compound & space group & functional & wavelength of the reflectance dip [nm] & dip reflectivity R$_{dip}$ [%] \\
\hline
TaVSi & P4/nmm & r2SCAN meta-GGA & 740 & 51 \\
V$_2$CP MAX phase & - & r2SCAN meta-GGA & 420 & 41 \\
KCrBrCl2 & P4/mmm & r²SCAN+U+rVV10 & 620 & 1 \\
cubic Ru$_2$HfIn & Fm$\bar{3}$m & r2SCAN meta-GGA & 490 & 34 \\
cubic Sr$_2$FeTiO$_6$ & Fm$\bar{3}$m & r²SCAN+U & 640 & 6 \\
tetragonal Hf$_2$ZrTiN & P4/mmm & r2SCAN meta-GGA & 440 & 44 \\
hexagonal HfFeC & P$\bar{6}$2m & r2SCAN meta-GGA & 490 & 43 \\
Ca3TlN & #221 & r2SCAN meta-GGA & 440 & 16 \\
Ta5Nb & Cmmm & r2SCAN meta-GGA & 560 & 37 \\
Hf2ZnC & R-3m & r2SCAN meta-GGA & 490 & 37 \\
Ba5MgAg4 & P4/mmm & r2SCAN meta-GGA & 660 & 26 \\
hexagonal TbPtIn & P$\bar{6}$2m & r2SCAN meta-GGA & 720 & 45 \\
rhombohedral Ba$_2$Pt & R$\bar{3}$m & r²SCAN+rVV10 & 430 & 14 \\
tetragonal SrPd$_2$SiP & I4mm & r2SCAN meta-GGA & 480 & 31 \\
orthorhombic V$_2$WFe & Pmma & r2SCAN meta-GGA & 410 & 55 \\
Sc2MgAu4Ga & R-3m & r2SCAN meta-GGA & 470 & 43 \\
Dy2MgSi2 & P4/mbm & r2SCAN meta-GGA & 390 & 45 \\
cubic Co$_7$Ni & Fm$\bar{3}$m & r2SCAN meta-GGA & 470 & 56 \\
monoclinic TiPd$_4$Sn & C2/m & r2SCAN meta-GGA & 650 & 53 \\
Rb2MgTlSb2 & Ibam & r²SCAN+rVV10 & 740 & 25 \\
NaBaRh4P4 & Cmmm & r2SCAN meta-GGA & 580 & 37 \\
MgHfIrZn & F-43m & r2SCAN meta-GGA & 570 & 32 \\
monoclinic Ir$_3$Zn$_8$ & C2/m & r2SCAN meta-GGA & 410 & 38 \\
cubic Ni$_2$FeO$_4$ & Fd$\bar{3}$m & r²SCAN+U & 620 & 13 \\